crystal & symmetry & system & method & average κL at 300 K [W/mK] & phonon thermal conductivity κph in the plane normal to c at 300 K [W/mK] & κL,c(300 K) [W/mK] & average κL at 300 K (isotopically pure) [W/mK] & lab value \\
\hline
IrSb₃ & #204 & -0.8% biaxial strain parallel to (111) & PET-MAD-S 1.6 (machine-learned potential) & 13.68 & 13.69 & 13.67 & 13.79 & unstrained IrSb3 (skutterudite, Im-3): thermal conductivity 9 W/(m K) (300 K), thermal conductivity 17.7 W/(m K) (polycrystal, 298 K, hot-pressed) \\